We ran GGA-PBEsol on the band of the torsion of SiH bonded to Ge (mixed with the bend of H bonded to two Si; one mode per cell) at the reacting site after the step SiH3* → SiH* + H2(g) (at two bonded surface atoms (Ge-SiH3 and Ge-H)) on Si(110) with adsorbed H covering the rest of the surface (1.3 nm² surface cell) (remark: not checked against measurements; the product may have lower forms) and found that its infrared intensity (per cell, field normal to the surface) is 1.2 km/mol.
When the band of the C-H stretch of CH bonded to two C and Hf (5 modes per cell) at the reacting site after the step N-H* + HfCp(NMe2)3 → N-Hf(C5H5)(NMe2)2* + HNMe2 on β-Si3N4(0001) with 6.0 NH2 and 6.0 NH per nm² (1.5 nm² cell) is calculated with r2SCAN+rVV10 (remark: not checked against measurements; the product may have lower forms), the infrared intensity (per cell, field normal to the surface) is 3.6 km/mol.